Relaxed structures from a DFT study of interstitial O near the interface of amorphous HfO2 on amorphous InGaZn4O7

They can include metastable forms and reference structures, such as a clean host or a free molecule. Learned potentials proposed many of the starting structures, and made any amorphous part.

A periodic cell (Ga22Hf80In22O315Zn88, charge +1, net moment 1 μB), relaxed in HSE06:
527
Lattice="11 11 0 -11 11 0 0 0 26.5684" pbc="T T T"
O 4.356 8.625 0.13
Zn 10.129 11.476 0.064
O -6.662 8.616 0.176
O -0.053 7.096 0.546
O -0.09 18.14 0.523
O 3.027 17.344 0.639
O 2.933 6.479 0.655
O 9.601 9.662 0.716
In 1.438 2.486 0.828
O -4.237 8.952 0.918
O -1.284 9.486 0.871
In 1.467 13.514 0.854
O 6.709 8.935 0.951
Zn 0.157 10.786 1.044
Zn -3.635 7.09 1.109
Zn -3.63 18.095 1.125
O -4.78 5.524 1.295
O -4.83 16.546 1.331
O 1.307 4.46 1.449
Zn 2.831 8.357 1.445
Zn -5.03 12.798 1.393
Zn 5.843 12.832 1.447
O 1.853 9.964 1.498
O -5.805 10.968 1.529
O 5.168 10.991 1.524
O 1.239 15.472 1.467
Zn -7.921 8.106 1.569
In -3.009 10.493 1.56
In 7.865 10.492 1.652
O -0.289 1.701 1.808
O 1.415 20.065 1.867
Zn 4.417 6.033 1.972
O -0.137 12.579 2.015
Zn 4.478 16.833 2.033
O -9.385 10.336 2.054
Zn -0.77 19.156 2.114
Zn -0.822 7.911 2.182
Zn 3.314 11.061 2.16
Zn -7.514 11.206 2.292
O -3.169 12.423 2.27
O 7.737 12.458 2.319
Zn 5.483 9.129 2.533
O -8.426 12.877 2.485
O 2.618 12.862 2.477
O 5.305 14.325 2.547
Zn -5.393 9.095 2.554
O -5.614 14.199 2.583
Ga -1.746 2.394 2.716
O -2.14 4.154 2.698
Zn -4.1 4.362 2.728
O -2.115 15.119 2.676
Zn -4.101 15.356 2.713
O -2.476 18.306 2.742
O -2.566 7.258 2.793
Ga -1.695 13.363 2.761
O 4.188 7.794 2.89
O -6.625 7.693 2.96
Zn 1.466 5.172 3.19
Zn 1.469 16.138 3.216
O 3.454 5.411 3.613
O 7.022 9.928 3.604
O -3.917 9.966 3.583
Zn 0.918 1.863 3.656
O 0.117 6.509 3.656
Zn 0.975 12.828 3.717
In -7.273 14.232 3.742
O 3.436 16.387 3.654
O 0.15 17.46 3.713
In 3.712 14.181 3.782
O -0.731 9.175 3.927
O -0.725 20.161 3.941
O 3.985 10.577 4.014
In -1.968 5.716 4.138
O -6.964 10.531 4.055
In -1.923 16.725 4.082
O -1.006 1.874 4.426
O 1.709 3.531 4.414
Zn -2.752 8.683 4.447
Zn 8.246 8.659 4.414
Zn -5.171 11.231 4.426
Zn 5.778 11.225 4.412
O -1.047 12.877 4.498
O 1.714 14.5 4.458
O -3.923 4.89 4.641
Ga 3.604 7.03 4.629
O 2.186 8.352 4.611
O -3.889 15.885 4.615
O 2.223 19.333 4.596
Zn -0.855 10.945 4.74
Zn 10.173 10.938 4.711
Ga 3.623 17.985 4.689
Ga 0.402 7.949 4.779
Ga 0.427 18.927 4.775
O -5.979 13.076 5.035
O 5.041 13.075 5.033
O -9.697 11.306 5.085
O 1.28 11.308 5.106
Ga -8.256 10.016 5.197
Ga 2.737 10.031 5.179
Zn -4.627 14.376 5.492
Zn 6.383 14.37 5.524
O -2.708 7.195 5.681
O 5.056 7.389 5.7
O -2.707 18.187 5.656
O -5.95 7.367 5.779
Zn 1.053 4.687 5.897
O -0.95 4.958 5.855
Zn 1.037 15.697 5.91
O -0.961 15.963 5.856
Zn -1.41 3.052 6.071
Zn -4.461 6.145 6.125
O -2.089 10.416 6.131
O 8.928 10.441 6.107
Zn -1.432 14.072 6.093
Zn -4.461 17.151 6.072
O 2.399 6.088 6.256
O 2.405 17.084 6.273
O -4.972 10.857 6.403
O 6.025 10.857 6.392
Ga 1.212 1.345 6.639
O 0.09 7.924 6.583
O 0.105 18.93 6.58
Ga 1.196 12.362 6.655
O -3.226 13.426 6.738
O 7.799 13.42 6.718
Zn -5.631 8.988 6.786
Zn 5.368 8.984 6.756
Zn -6.309 12.324 6.779
Zn 4.69 12.317 6.78
O 0.475 2.985 6.908
O -7.695 9.503 6.905
O 3.31 9.514 6.889
Ga 7.704 11.515 6.943
O 0.466 14.001 6.934
O -5.632 15.515 6.886
O 5.358 15.492 6.912
Ga -3.297 11.518 6.962
In -1.529 6.57 7.332
In -1.53 17.566 7.314
Zn -0.792 9.567 7.38
O -8.128 12.133 7.407
O 2.866 12.141 7.403
Zn -0.798 20.567 7.355
Zn 3.72 5.307 7.496
Zn 3.719 16.304 7.522
Zn 1.997 7.665 7.555
Zn 2 18.663 7.575
O 0.15 0.287 7.711
O 0.129 11.302 7.718
O -3.375 5.544 7.993
O -3.362 16.539 7.988
O -4.645 8.358 8.388
O 6.349 8.352 8.363
In -4.41 14.675 8.425
Ga -8.328 10.468 8.486
Ga 2.673 10.469 8.473
O -5.745 13.037 8.511
O 5.254 13.031 8.512
In 6.579 14.678 8.452
Zn 0.647 3.886 8.71
O -0.321 5.568 8.733
Zn 0.648 14.896 8.728
O -0.314 16.583 8.733
O -1.602 19.399 8.738
O -1.596 8.394 8.756
O 1.467 9.099 8.836
O -3.285 11.277 8.767
O 7.711 11.271 8.751
O 2.615 4.156 8.894
O 3.494 6.903 8.851
O 2.617 15.159 8.918
O 3.502 17.901 8.866
O 1.478 20.091 8.861
Zn -7.668 13.366 9.215
Zn 3.331 13.365 9.219
Ga 0.261 0.923 9.442
Zn -6.36 8.362 9.501
Zn 4.64 8.361 9.472
Ga 0.259 11.928 9.452
In -4.25 6.479 9.628
O -6.798 10.26 9.612
O 4.2 10.257 9.601
Zn -5.25 11.548 9.628
Zn 5.752 11.538 9.617
In -4.25 17.47 9.612
O -0.298 2.592 9.809
In -3.281 9.358 9.812
In 7.713 9.352 9.796
O -8.94 11.786 9.836
O 2.061 11.783 9.832
O -0.297 13.597 9.823
O -5.645 15.914 10.024
O 5.363 15.914 10.044
In -0.052 8.947 10.294
In -0.068 19.942 10.282
O -0.864 10.876 10.394
O 10.13 10.877 10.383
Zn -2.739 12.373 10.442
Zn 8.265 12.362 10.432
O -3.628 14.143 10.405
O 7.372 14.133 10.411
In 3.306 5.52 10.451
Ga -0.715 5.928 10.464
In 3.313 16.523 10.471
Ga -0.719 16.931 10.464
O -2.561 6.127 10.881
O -4.923 8.003 10.881
O 6.069 7.996 10.859
O -2.565 17.129 10.88
O -6.916 13.101 11.045
O 4.08 13.102 11.05
O 0.53 7.132 11.063
O -4.084 10.994 11.1
O 6.915 10.987 11.089
O 0.515 18.139 11.076
Zn -5.427 14.369 11.36
Zn 5.573 14.359 11.377
O -2.056 8.874 11.493
In -7.664 10.996 11.542
In 3.337 10.991 11.535
O -2.064 19.874 11.481
Zn -2.568 4.279 11.638
Zn -2.57 15.282 11.64
O -0.571 4.563 11.713
O -0.571 15.568 11.716
Zn -0.227 2.634 11.768
Zn -0.23 13.639 11.779
O -9.398 9.834 11.947
O 1.603 9.819 11.933
O 3.707 17.956 12.038
O 2.308 4.615 12.076
O 3.712 6.93 12.054
O 2.314 15.619 12.096
Zn 2.057 7.968 12.167
Zn -1.571 10.629 12.242
Zn 9.433 10.625 12.235
Zn 2.049 18.981 12.168
O -1.915 12.611 12.295
O 9.086 12.607 12.287
Zn -8.246 13.685 12.403
Zn 2.75 13.68 12.407
Zn -2.7 7.397 12.55
Zn -2.696 18.397 12.547
Ga -5.837 7.965 12.586
Ga 5.169 7.958 12.566
O 4.716 9.746 12.583
O -6.283 9.757 12.599
Zn -4.621 10.795 12.948
Zn 6.374 10.791 12.938
O 1.025 1.852 12.978
O 1.023 12.845 12.98
Zn 0.55 5.461 13.08
Zn 0.555 16.465 13.079
O -5.853 15.024 13.166
O 5.144 15.022 13.18
O -4.458 7.038 13.427
O 6.542 7.039 13.42
O 3.724 11.946 13.457
O -7.281 11.958 13.46
O -2.82 4.107 13.56
Zn 3.484 5.118 13.623
O -2.817 15.112 13.564
Zn -9.951 10.876 13.7
Zn 1.048 10.874 13.695
Zn 3.476 16.095 13.658
O 1.388 7.133 13.774
O -4.456 12.627 13.787
O 6.54 12.624 13.779
O 1.397 18.135 13.778
O -1.449 6.666 13.885
O -0.797 9.984 13.884
Ga -2.729 13.284 13.862
Ga 8.267 13.278 13.852
O -1.448 17.67 13.885
O -0.797 20.981 13.878
Zn -4.507 5.096 13.977
Zn -4.51 16.095 13.978
Zn -0.259 8.131 14.335
O -3.832 9.599 14.291
O 7.164 9.598 14.285
Zn -0.252 19.132 14.333
O 2.957 3.216 14.41
O 2.952 14.199 14.413
O -0.071 4.276 14.644
Zn -6.928 10.275 14.61
Zn 4.072 10.268 14.606
O -0.072 15.278 14.644
O -6.488 8.204 14.719
O 4.511 8.213 14.723
Hf -6.191 13.246 14.678
Hf 4.807 13.238 14.683
O -8.815 9.74 14.91
O 2.18 9.737 14.897
Hf 1.138 2.702 14.985
Hf 1.129 13.697 14.991
O -1.7 12.539 15.187
O 9.293 12.53 15.178
Hf -1.723 5.268 15.354
O 3.099 5.771 15.436
Hf 2.57 7.727 15.417
Hf -2.259 10.337 15.379
Hf 8.739 10.334 15.372
Hf -1.722 16.271 15.353
Hf 2.575 18.723 15.426
Hf -4.493 7.851 15.527
Hf 6.503 7.855 15.522
O 3.093 16.763 15.461
O -3.735 5.9 15.616
O -10.032 11.871 15.604
O 0.967 11.865 15.605
O -3.735 16.906 15.615
O -6.229 11.701 16.017
O 4.77 11.692 16.018
O -5.893 14.783 16.033
O 5.093 14.77 16.047
O -2.53 8.353 16.112
O -2.531 19.354 16.108
O -2.806 3.771 16.237
O 0.637 7.956 16.159
O -2.806 14.776 16.24
O 0.641 18.953 16.159
O -0.76 10.006 16.633
O -3.462 11.469 16.557
O 7.536 11.461 16.555
O -0.757 21.007 16.622
O 1.825 3.326 16.816
O 1.821 14.315 16.817
Hf -9.7 10.283 16.869
Hf 1.299 10.277 16.866
O -5.614 6.569 17.021
O 5.373 6.565 17.013
O -5.133 9.106 17.004
O 5.868 9.099 17.009
Hf 3.382 4.642 17.11
O -1.185 6.033 17.137
Hf 3.382 15.625 17.135
O -1.185 17.032 17.142
O -8.102 8.76 17.201
O 2.894 8.766 17.19
Hf -2.269 13.079 17.224
Hf 8.73 13.074 17.212
Hf -4.409 4.71 17.373
Hf -4.411 15.718 17.369
Hf -0.917 8.04 17.462
Hf -0.913 19.044 17.457
Hf -5.153 11.071 17.663
Hf 5.843 11.062 17.664
O -0.763 3.515 18.071
O -9.074 11.706 18.082
O 1.931 11.695 18.083
O -0.758 14.508 18.062
Hf -6.523 7.924 18.188
Hf 4.464 7.922 18.182
O -0.865 1.037 18.3
O 2.968 6.22 18.319
O -0.859 12.035 18.306
O 7.233 13.834 18.319
O -3.759 13.859 18.33
O 2.986 17.216 18.336
Hf 0.897 2.313 18.514
Hf 0.902 13.299 18.517
O 4.883 15.249 18.508
O -6.127 15.254 18.488
O 0.319 9.381 18.648
O 0.309 20.393 18.647
O -3.326 5.786 18.744
O -3.331 16.812 18.752
O -2.256 8.656 18.926
O -2.257 19.65 18.918
O -6.265 9.877 18.965
O 4.723 9.871 18.965
O -3.517 11.273 19.018
O 7.478 11.253 19.015
O 2.301 3.793 19.233
Hf -1.465 5.092 19.2
O -5.906 12.484 19.213
O 5.089 12.475 19.222
O 2.319 14.786 19.218
Hf -1.461 16.083 19.191
O 0.291 6.838 19.359
O 0.322 17.862 19.356
Hf -1.649 10.6 19.568
Hf 9.352 10.592 19.553
O -5.36 7.433 19.844
O 5.618 7.409 19.83
Hf 1.844 5.671 20.085
Hf -6.821 14.226 20.08
Hf 4.179 14.215 20.097
Hf 1.851 16.664 20.086
Hf -3.341 7.7 20.319
Hf 7.647 7.657 20.275
Hf -3.809 12.969 20.311
Hf 7.186 12.953 20.292
O -2.382 3.611 20.384
Hf 1.052 8.754 20.374
O -2.367 14.617 20.386
Hf 1.056 19.74 20.369
O 0.6 1.993 20.519
O -8.613 10.289 20.541
Hf -6.657 10.962 20.547
O 0.624 12.985 20.523
O 2.743 7.565 20.616
O 2.384 10.293 20.565
Hf 4.344 10.951 20.558
O 2.753 18.556 20.639
O -0.068 15.657 20.723
O -0.093 4.652 20.767
O 8.961 12.095 20.849
O -2.031 6.393 20.939
O -2.032 12.107 20.853
O -2.021 17.385 20.92
O -0.137 21.325 21.046
O -0.134 10.326 21.059
O -7.699 12.655 21.136
O -5.114 14.398 21.11
O 5.895 14.378 21.124
O 3.586 5.016 21.171
O 3.321 12.646 21.184
O 3.571 15.974 21.198
O -2.654 9.504 21.293
O 8.333 9.488 21.284
O -4.86 11.505 21.439
O 6.149 11.492 21.435
Hf -1.027 2.71 21.575
Hf -0.996 13.717 21.566
Hf -6.314 7.384 21.67
Hf 4.675 7.364 21.659
Hf -9.434 11.694 21.79
Hf 1.571 11.692 21.836
O -6.316 9.44 21.904
O 4.703 9.42 21.893
O 6.697 7.943 22.15
O -0.071 7.973 22.076
O -0.059 18.966 22.064
O -4.308 8.002 22.183
O 1.399 5.939 22.307
O 1.394 16.92 22.304
Hf -0.773 5.868 22.45
Hf -0.787 16.875 22.448
O -5.232 5.876 22.623
O 5.695 5.86 22.669
Hf -4.453 10.048 22.748
Hf 6.593 9.999 22.697
O -3.162 13.509 22.685
O 7.876 13.517 22.706
Hf -1.145 9.855 22.844
Hf -1.144 20.838 22.821
O -0.161 12.153 22.947
O -0.136 1.171 22.954
O 1.793 3.321 22.992
O -9.374 9.687 22.967
O 1.638 9.715 23.003
O 1.751 14.273 22.999
Hf -4.453 15.056 22.964
Hf 6.552 15.063 22.954
Hf 3.031 4.745 23.141
O -0.712 3.881 23.239
O -0.711 14.928 23.189
Hf 2.968 15.698 23.151
O -2.714 5.482 23.432
O 3.538 7.23 23.353
O -2.744 16.486 23.417
O 3.565 18.225 23.358
Hf 1.512 7.706 23.46
O 8.268 10.877 23.54
Hf 1.527 18.67 23.456
O -2.742 10.875 23.571
O -6.365 14.471 23.639
O 4.643 14.496 23.649
O -8.588 11.989 23.71
O -2.191 8.277 23.805
O 2.354 11.993 23.781
O -2.196 19.277 23.781
Hf -3.894 7.067 24.091
Hf -3.916 18.061 24.101
O -5.293 11.558 24.245
O 5.736 11.598 24.245
Hf 0.608 2.511 24.433
O -0.052 6.7 24.476
O -5.009 8.854 24.534
O 6.036 8.882 24.495
Hf 0.542 13.468 24.487
O -0.065 17.737 24.459
Hf 7.697 12.479 24.635
O -0.217 9.648 24.725
Hf -3.244 12.507 24.656
O -0.237 20.709 24.719
Zn -1.858 4.157 24.915
O 2.452 5.664 24.877
Hf -9.153 10.424 24.9
Hf -6.94 12.879 24.851
Hf 4.048 12.889 24.852
Zn -1.865 15.137 24.885
O 2.416 16.711 24.853
Hf 1.836 10.43 24.991
O -3.816 14.581 24.967
O 7.247 14.564 24.976
O -1.463 13.095 25.111
O -5.411 6.102 25.239
O -1.463 1.861 25.302
O 5.574 6.119 25.268
O 2.141 8.41 25.268
O 2.159 19.425 25.262
Hf -7.092 7.151 25.47
Hf 3.884 7.164 25.479
O 2.408 2.899 25.596
Hf -1.152 8.084 25.639
O 2.4 13.902 25.611
Hf -1.187 19.122 25.631
O -0.041 4.062 25.735
O 3.663 11.029 25.75
O -0.017 15.12 25.718
O -7.371 11.012 25.775
O -2.808 6.978 25.905
O -2.83 18.003 25.901
O -10.105 11.888 25.961
O 0.816 11.879 26.043
Hf -5.464 10.169 26.078
Hf 5.546 10.167 26.07
Zn 5.94 15.396 26.245
O 7.292 11.34 26.315
O -3.739 11.373 26.315
O 5.144 13.596 26.347
Zn -5.093 15.405 26.265
Hf 1.081 5.619 26.4
O -5.869 13.586 26.364
Hf 1.061 16.65 26.408
